Computed values

r²SCAN run on Au7Pd3 (#12) finished: states at Fermi level with spin-orbit coupling = 0.30 per eV per atom
r²SCAN run on CoSc4Sb (#15) finished: states at Fermi level with spin-orbit coupling = 0.51 per eV per atom